Q: What does LAK on r2SCAN geometries give for an O atom (bonded to 4 In at 2.15 to 2.23 Å) in amorphous In-Ga-Zn oxide (In:Ga:Zn = 5:1:6) (defect-free, quenched sample 2) (remark: such values missed their lab check; a learned potential made the glass; the sign means little, as η is near 1)?
A: The electric quadrupole coupling constant C_Q of the O-17 nucleus is 1.26 MHz.